Simulation summary

formula & method & remark & result \\
\hline
W-on-S substitutional defect in unsupported monolayer 2H-WS2 subjected to 2% equibiaxial compression & r2SCAN+rVV10 & - & charge state with the lowest formation energy at midgap EF 0.00 e \\
vanadium on W's site beside O on Se's site in free-standing monolayer 2H-WSe2 & r2SCAN+rVV10 & - & charge state with the lowest formation energy at midgap EF -1 e \\
Se_ad on free-standing ML GaSe & r2SCAN+rVV10 & - & charge state with the lowest formation energy at midgap EF 0.00 e \\
P_S substitutional impurity in unsupported Janus monolayer MoSSe with 2H structure & rev-vdW-DF2 & - & charge state with the lowest formation energy at midgap EF -1 e \\
I-for-S substitution in a freestanding 2H-phase MoS2 monolayer & rev-vdW-DF2 & a further charge may be stable & charge state with the lowest formation energy at midgap EF 1 e \\
a vacancy of Pt in free-standing monolayer 1T-PtSe2 & HSE06 & - & charge state with the lowest formation energy at midgap EF 0.00 e; highest stable charge state 1 e; lowest thermodynamically stable charge state -1 e \\
substitutional Sb on the P site in freestanding single-layer black phosphorus & r2SCAN+rVV10 & - & charge state with the lowest formation energy at midgap EF 0.00 e \\
P-for-Se substitution in a freestanding 2H-phase MoSe2 monolayer & r2SCAN+rVV10 & - & charge state with the lowest formation energy at midgap EF -1 e \\